Simulation summary

bare, unpassivated (001) surface of the monoclinic polymorph of HfO2, surface O atom (bonded to 2 Hf, and to Al of the adsorbate; 0.1 Å above the adsorbate-free surface's top heavy atom; O-Hf 2.03 to 2.19 Å, O-adsorbate Al 1.83 Å) beside reacted AlEt3 (split into C4H10Al (on Hf and O) and C2H5 (on Hf)), surface coverage 0.95 nm⁻² | PBEsol ΔSCF on r2SCAN+rVV10 geometries (remark: its lab check passed, but had no case like this; the surface is metastable, as it has a lower form; other products may be lower) | O 1s core ionization energy (relative to the vacuum level of the surface with no adsorbate, calibrated using one experimental peak): 536.06 eV | oxygen 1s core-electron binding energy shift (ΔCEBE) from the same level in the substrate: -0.13 eV
dissociation of adsorbed SiHCl3 into adsorbed SiHCl2 and adsorbed Cl on the Si-terminated (011) surface of IrSi (b < a < c setting) precovered with 5.1 F per nm², supercell area of 1.57 nm² | harmonic transition-state theory on r2SCAN+rVV10//rev-vdW-DF2 (remark: the same calculation in rev-vdW-DF2 missed its lab check on clean surfaces' barriers; the saddle has no imaginary mode on a rigid slab; the saddle is mainly another motion than the bond's breaking) | decadic logarithm of the forward rate coefficient in s⁻¹ at 200 °C: 0.3 | decadic logarithm of the forward rate coefficient in s⁻¹ at 300 °C: 2.2 | decadic logarithm of the forward rate coefficient in s⁻¹ at 400 °C: 3.6 | log10 k_b (s⁻¹ per site, unit coverages) at 300 °C: -2.6 | log10 γ (reaction probability per gas-phase collision with the surface, no blocking by the layer, 300 °C): -9.2
CCHCHO* → CHCHC* + O* on Pt(111) | harmonic transition-state theory on r2SCAN+rVV10//rev-vdW-DF2 (remark: the same calculation in rev-vdW-DF2 missed its lab check on barriers) | decadic logarithm of the forward rate coefficient in s⁻¹ at 200 °C: -8.0 | decadic logarithm of the forward rate coefficient in s⁻¹ at 300 °C: -4.3 | decadic logarithm of the forward rate coefficient in s⁻¹ at 400 °C: -1.8 | log10 k_b (s⁻¹ per site, unit coverages) at 300 °C: 1.4
monoclinic (P21/c) ZrO2 with Y on 12.5% of the cation sites and compensating vacancies on 3.12% of the O sites, clamped to the polar phase's (001) plane at -2% biaxial strain, in its own lowest orientation, one quasi-random Zr28Y4O62 cell | HSE06 on r2SCAN+rVV10 geometries (remark: not checked against measurements) | calculated bandgap energy (counting any defect levels): 5.14 eV
α-quartz SiO2 (P3221), Mg on Si's site next to P on Si's site, in its lowest form at each charge | DD-r2SCAN (remark: the supercell may bias an open shell's anisotropy; not checked against measurements) | dE_f/dε for biaxial strain in the (001) plane, tension positive, q = 0: -44 meV/% | rate of change of the formation energy with uniaxial-stress tensile strain along [100], q = 0, lowest value over orientations: -51 meV/% | dE_f/dε for uniaxial stress ∥ [100] (ε > 0 in tension, q = 0, max. over orientations): 28 meV/%
hexagonal La2O3, nitrogen–germanium complex (N_O–Ge_La), lowest-energy configuration for each charge state | HSE06 hybrid DFT (remark: the supercell may bias an open shell's anisotropy; not checked against measurements) | strain derivative of the defect formation energy, dE_f/dε, for biaxial tension in the (001) plane, q = +3, E_F at the VBM: 83 meV/% | strain sensitivity of the defect formation energy under [100] uniaxial tensile stress, signed minimum over orientations (q = +3, Fermi level at VBM): -72 meV/% | strain coefficient of the formation energy (tension positive) for uniaxial loading along [100] with free lateral relaxation, most positive over orientations, charge +3, Fermi level at E_V: 76 meV/%
gaseous Al(N(CH3)2)2(iPr-amd), iPr-amd: N,N'-diisopropylacetamidinate | ωB97X-D3(BJ) | dipole moment: 4.06 D
fluorinated (110) face of rutile-phase SnO2 carrying 9.3 fluorine atoms per square nanometer, reaction Sn* + 4 F* + PEt3(g) → Sn vacancy + SnF4(PEt3)(g) at a top Sn atom (originally bonded to 5 O and 1 F), 1.29 nm² supercell | r2SCAN+rVV10 (remark: not checked against measurements; sensitive to the slab's thickness) | ΔE_rxn per atom removed (overall reaction): 4.24 eV
Ga7AlAs8 (F-43m), hydrogen at the arsenic position (H_As), ordered alloy, 16e Wyckoff site, 4-fold Ga coordination, average bond length 2.46 Å, chemical potentials of the pure elements | r2SCAN with HSE06 band edges (remark: not checked against measurements) | formation energy with the Fermi level at midgap: 3.34 eV | q minimizing the formation energy E_f(q) at E_F = E_g/2 above the VBM: 0.00 e
V_Al near the Si3N4/Al0.25Ga0.75N interface on the polar faces of Al0.25Ga0.75N, depth 3.2 Å into Al0.25Ga0.75N from interface 1 (metal-face Al0.25Ga0.75N(0001)/Si3N4 interface), bonded to 4 N | HSE06 hybrid DFT (remark: one site in one model; this method missed its lab check) | Fermi contact coupling of 14N at the atom carrying the most spin, charge state 0: 12.1 MHz
reaction TiCpCl3* + H* → TiCl3* + CpH* on Si/Ti-terminated C54-TiSi2(131) (axes a < b < c) | rev-vdW-DF2 (remark: the saddle is only one stage's, and another may be higher; DFT didn't follow the whole path) | stretched Ti-C bond length in the TS geometry (bond breaking): 2.49 Å | C-H bond length in the transition state (forming bond): 1.54 Å | imaginary frequency of the transition state (magnitude, rigid slab): 969 cm-1 | net Bader charge on the adsorbate in the activated complex: -1.36 e | ZPE correction to the forward barrier: -0.10 eV
polar orthorhombic (Pca21) HfO2 with Ca on 6.25% of the cation sites and compensating vacancies on 3.12% of the O sites, (111) film at -2% biaxial strain, one quasi-random Hf30Ca2O62 cell, uniform polarization reversal with oxygen crossing the cation planes, through Pbcm | DFT-LDA (remark: the same calculation in r2SCAN+rVV10 missed its lab check; real films switch at far lower fields) | intrinsic switching field from the maximum slope of the energy path, forward: 17.8 MV/cm | E_c (intrinsic, max. path slope, backward): 20.0 MV/cm
vacancy-compensated Sr-doped Pca2₁ Hf0.5Zr0.5O2, Sr on 3.12% of cation sites and vacancies on 1.56% of O sites, (001) film, 0% biaxial strain, Zr16Hf15SrO63 SQS cell, homogeneous polarization switching with polar and spacer layers interchanged | DFT-LDA (remark: not checked against measurements) | polarization switching barrier: 56.1 meV per formula unit | total energy change on polarization reversal with the dopant configuration frozen: 22.0 meV per formula unit | ½ΔP on switching, c-axis component: 51.8 μC/cm²
Ti2AlN (P6_3/mmc), beryllium diffusion by exchange with a vacancy, on the Al sublattice, in a pair with one Al vacancy | RPBE on r2SCAN geometries (remark: the same calculation in r2SCAN missed its lab check; diffusion in real samples may be far faster) | diffusion activation energy at the equilibrium vacancy concentration, bulk Al reference: 3.71 eV
Os (P6_3/mmc), [10-10] tensile deformation with full transverse and shear relaxation | r2SCAN meta-GGA | small-strain Young's modulus: 686 GPa
gas-phase ligand exchange Sc(MeCp)3 + Al(CH3)3 → Sc(MeCp)2(CH3) + Al(MeCp)(CH3)2 | transition-state theory with Eckart tunneling on ωB97M-V//ωB97X-D3(BJ) (remark: not checked against measurements; overstated, as the saddle lies below the reactants) | log₁₀ of the second-order rate constant (cm³ molecule⁻¹ s⁻¹) in the infinite-pressure limit at 100 °C: -16.2 | log₁₀ of the second-order rate constant (cm³ molecule⁻¹ s⁻¹) in the infinite-pressure limit at 200 °C: -16.1 | log₁₀ of the second-order rate constant (cm³ molecule⁻¹ s⁻¹) in the infinite-pressure limit at 300 °C: -15.9 | log₁₀ of the second-order rate constant (cm³ molecule⁻¹ s⁻¹) in the infinite-pressure limit at 400 °C: -15.8
am-In2O3, O atom (bonded to 4 In at 2.10 to 2.49 Å) (the higher in coupling of 2 such), defect-free, melt-quenched sample 6 | LAK on r2SCAN geometries (remark: such values missed their lab check; a learned potential made the glass) | ¹⁷O quadrupole coupling constant (C_Q): 3.14 MHz
CH3CH2C on Al/Cu-terminated θ-CuAl2(101) | r2SCAN+rVV10//rev-vdW-DF2 (remark: the same calculation in rev-vdW-DF2 missed its lab check) | energy of formation from CH4(g) and H2(g): 3.19 eV
c-BN, silicon–silicon complex (Si_B–Si_B), charge +1, spin 1/2, about C2v symmetry, nucleus: B with 4 N at 1.53 to 1.58 Å, 2.55 Å from the atom with the most spin, mean of 2 alike | HSE06 hybrid DFT (remark: in a test radical the isotropic part was over 25% off the all-electron value) | isotropic hyperfine parameter a for ¹¹B: 8.06 MHz | A_dip(¹¹B) (A∥ = A_iso + 2A_dip): 1.51 MHz
cubic diamond (C), oxygen–germanium complex (O_C–Ge_C), charge -2, Cs symmetry, atom: the defect's O, with 1 C and 1 Ge as neighbours | r2SCAN meta-GGA | C-O-Ge angle: 127 degrees
amorphous Ga-Zn oxide (Ga:Zn = 5:1), O atom (bonded to 2 Ga and 1 Zn; 2.74 Å from the defect) at interstitial H (charge +1; as a hydroxyl; nearest metals Ga at 2.4 Å, Ga at 2.4 Å, Ga at 2.4 Å, Ga at 2.5 Å and Ga at 2.9 Å) | LAK on r2SCAN geometries (remark: such values missed their lab check; a learned potential made the glass) | ¹⁷O quadrupole coupling constant (C_Q): 3.52 MHz
zinc blende SiC, iron at the silicon position (Fe_Si), 3C polytype, charge +1, spin 1/2, about D2d symmetry, nucleus: Si with 4 C at 1.88 to 1.92 Å, 3.09 Å from the atom with the most spin, mean of 4 alike | r2SCAN on HSE06 geometries (remark: the ground state is unsure; may be spin-contaminated; the isotropic part lacks core polarization) | isotropic hyperfine constant a(²⁹Si): -26.4 MHz | ²⁹Si dipolar hyperfine coupling T (A∥ = a_iso + 2T): -2.85 MHz
monoclinic Ga2O3, lithium–iron complex (Li_Ga–Fe_Ga), lowest-energy configuration for each charge state | DD-r2SCAN (remark: not checked against measurements) | relaxation volume in charge state -2 with the Fermi level at the valence band maximum: 5.2 Å3 | charge-state -2 relaxation volume, Fermi level pinned to the conduction band edge: -9.1 Å3
an extra K atom in amorphous Ga2O3, charge +1, mean over cells | DD-PBE0 on r2SCAN geometries (remark: not checked against measurements; a learned potential made the glass; a lower path may be missing) | E_m (10 Å, from lowest-energy site): 3.25 eV